Computed values

Calculations on CsLi2LaAs2 (space group P-3m1, #164) with r²SCAN yield a ΔH_f of -1.08 eV per atom. Calculations on BaRhO3 (space group P6_3/mmc, #194) with r²SCAN (remark: the magnetic order is undecided) yield a maximum atomic magnetic moment μ_max of 0.23 μB, a saturation magnetization of 0.08 T, an unsigned degree of spin polarisation at E_F of 57 % and an energetic preference for ferromagnetism over the lowest-lying alternative ordering of 0.0 meV per magnetic atom. With r2SCAN+rVV10, we obtain for BaPdCl4 (space group Pbcn, #60) a ΔH_f of -1.85 eV per atom. With r²SCAN, we obtain for Fe3Mo(SO4)6 (space group R3, #146) a volumetric mass density of 3.10 g/cm3, a decomposition energy (negative if stable) of 8 meV/atom and a cohesive energy (E_coh) of 4.62 eV per atom.